Computed values

amorphous La17Te83 oxide
functional: r²SCAN+rVV10
remark: a learned potential made the glass
mass density (ρ): 5.535 g/cc
Young's modulus (Y): 43.5 GPa
average cation coordination number: 4.67
bond length (mean): 2.128 angstrom
formation energy: -1.54 eV/atom

amorphous Ga20Ge16S50Se14
functional: r²SCAN+rVV10
remark: a learned potential made the glass
mass density (ρ): 3.398 g/cc
Young's modulus (Y): 27.3 GPa
mean coordination number: 2.90
bond length (mean): 2.295 angstrom
formation energy: -0.442 eV/atom